Simulation summary

Within optB88-vdW//rev-vdW-DF2, H(ads) on Mo(110) predosed with Cl to 8.0 atoms per nm² (1.12 nm² surface supercell) (remark: the same calculation in rev-vdW-DF2 missed its lab check on clean surfaces) is found to have a formation energy relative to H2(g) of -0.42 eV and a ΔE_ads relative to the clean surface (positive = weaker adsorption) of 0.25 eV.